crystal; space group; case; method; remark; result
orthorhombic Pd2InMg4Sr; Immm, No. 71; -; PBEsol; -; bulk modulus 49 GPa
cubic Hf4P; Pm-3m, No. 221; -; HSE06; -; energy of formation -0.30 eV per atom
monoclinic zirconium trisulfide; P2_1/m, No. 11; -1.5% uniaxial strain along [010]; rVV10; -; "energy relative to the unstrained cell 2.067 meV/atom; uniaxial stress, positive in tension -2.082 GPa"
tetragonal ZnPd2Ti3; P4mm, No. 99; -; HSE06; -; "density of states within about 0.2 eV of the Fermi level 0.480 states/eV per atom; spin polarisation near the Fermi level 2.35 %; largest spin moment on one atom 1.019 μB"
tetragonal Ga6ScMg; P4/mmm, No. 123; -; PBEsol; without LO-TO splitting; top optical phonon 243 cm⁻¹
tetragonal CdHf5; P4/mmm, No. 123; -; AM05; -; density of states within about 0.2 eV of the Fermi level 1.143 states/eV per atom
TiPt2Ni; P4/mmm; -; r2SCAN; without LO-TO splitting; top optical phonon 214 cm⁻¹
LaInS2; R3m; -; HSE06; -; energy of formation -1.54 eV per atom